Simulation summary

formula	space group	case	theory	remark	average carrier speed at the Fermi level [×10⁵ m/s]
hexagonal Ni<sub>4</sub>YB	P6/mmm, No. 191	cell and coordinates from the r²SCAN meta-GGA	HSE06 hybrid DFT	-	6.11
orthorhombic LaTe<sub>2</sub> (lanthanum ditelluride)	Pma2, No. 28	geometry optimized at the r²SCAN level, axis convention b < a < c	r2SCAN meta-GGA	without dispersion, so weakly bound layers or chains may lie too far apart; its Fermi surface is small, so slight doping could change this greatly	3.91
tetragonal Ca<sub>5</sub>Ge<sub>3</sub>	I4/mcm, No. 140	cell and coordinates from the r²SCAN meta-GGA	r2SCAN meta-GGA	the structure isn't fully relaxed; its Fermi surface is small, so slight doping could change this greatly	2.35
cesium-I	-	cell and coordinates from the r²SCAN meta-GGA	LAK	-	6.38